First-principles data

CrPt8 (space group I4/mmm) by r2SCAN → imaginary dielectric function ε_2 (interband only) at 0.5 eV 109, imaginary dielectric function ε_2 (interband only) at 0.75 eV 67, imaginary dielectric function ε_2 (interband only) at 1 eV 52, imaginary dielectric function ε_2 (interband only) at 1.25 eV 39, imaginary dielectric function ε_2 (interband only) at 1.5 eV 31, imaginary dielectric function ε_2 (interband only) at 2 eV 23
PdIr2O6 (space group P321, no. 150) by r2SCAN → effective hole mass parallel to the ab plane 2.9 m₀, hole eff. mass (c direction) 2.8 m₀
Mg2HfPt3 (space group P-3m1, no. 164) by r2SCAN → d_NN(Hf–Pt) 2.70 angstrom, d_NN(Mg–Pt) 2.72 angstrom
BaCa2Ga2Al3 (space group P63/mmc, no. 194) by r2SCAN → imaginary dielectric function ε_2 (interband only) at 0.5 eV 23, imaginary dielectric function ε_2 (interband only) at 0.75 eV 36, imaginary dielectric function ε_2 (interband only) at 1 eV 45, imaginary dielectric function ε_2 (interband only) at 1.25 eV 32, imaginary dielectric function ε_2 (interband only) at 1.5 eV 24, imaginary dielectric function ε_2 (interband only) at 2 eV 22
NaGdTi2O6 (space group Pmn21, no. 31) by r2SCAN → volume 11.1 A^3/atom
BaSrAu2 (space group Amm2) by r2SCAN → Au–Au nearest-neighbor distance 3.04 angstrom, d_NN(Sr–Au) 3.33 angstrom, d_NN(Ba–Au) 3.35 angstrom
AgBi (space group P21/m, no. 11) by r2SCAN+rVV10 → ρλ along the worst axis 10.9 ×10⁻¹⁶ Ω m²
Mn5Ge3B (space group P63/mcm, no. 193) by r2SCAN → d_NN(Mn–B) 2.12 angstrom, Mn–Mn nearest-neighbor distance 2.48 angstrom, d_NN(Mn–Ge) 2.52 angstrom
ThSi2-type BaGe2 (space group I41/amd) by r2SCAN → Ba 5p orbital occupancy per atom 6.0, DOS-weighted average of E − E_F over occupied Ba 5p states -13.43 eV, Ge 4s orbital occupancy per atom 1.5, DOS-weighted average of E − E_F over occupied Ge 4s states -8.23 eV, Ge 4p orbital occupancy per atom 3.1, DOS-weighted average of E − E_F over occupied Ge 4p states -2.54 eV
CaGa2As2 (space group R-3m) by r2SCAN → V_zz at the Ca nucleus 0.40 ×10²¹ V/m², η_Q(Ca) 0.00, Ca quadrupolar coupling constant C_Q (absolute value) 0.394 MHz, highest NQR transition frequency for Ca 0.084 MHz, V_zz at the Ga nucleus -6.58 ×10²¹ V/m², η_Q(Ga) 0.00
Y7Sn3C2 (space group I4/mmm, no. 139) by r2SCAN → plasma frequency ω_p 1.76 eV, rms electron group velocity at E_F 2.87 ×10⁵ m/s, ρλ 47.1 ×10⁻¹⁶ Ω m², lowest Drude plasma frequency 1.45 eV, largest principal value of ω_p 1.90 eV, ρ × λ (best axis) 41.5 ×10⁻¹⁶ Ω m²
Cs(BF4)2 (space group C2/m, no. 12) by r2SCAN → convex hull distance ΔE_hull 38 meV/atom, E_coh 4.66 eV per atom, ρ_calc 2.81 g/cm³